Calculated properties

r2SCAN+D3(BJ)-ATM run on CuGa2AsSe2 in Cmc2_1 finished: cell volume per atom = 22.2 A^3/atom
MACE-MPA-0 (machine-learned potential) run on TaRuCu3Pt in R3m finished: cell volume per atom = 13.6 A^3/atom
HSE06 run on FeCo2B4 in Immm (remark: doubtful) finished: cell volume per atom = 7.7 A^3/atom
r2SCAN run on Ta5Nb4Pt in P4/mmm finished: cell volume per atom = 17.7 A^3/atom